Computed values

an O vacancy near the interface of amorphous SiO2 on β-Ga2O3(-201), 3.0 Å into the β-Ga2O3 from interface 2, at a site bonded to 4 Ga / TASK (remark: one site in one model; a metastable level in HSE06; the same calculation in HSE06 missed its lab check) / transition level above valence band of β-Ga2O3 (+1/0): 2.04 eV
Sn on Ga's site near the interface of amorphous Al2O3 on β-Ga2O3(-201), 0.5 Å into the β-Ga2O3 from interface 1 / HISS (remark: one site in one model; the same calculation in HSE06 missed its lab check) / transition level above valence band of β-Ga2O3 (+1/-1): 5.28 eV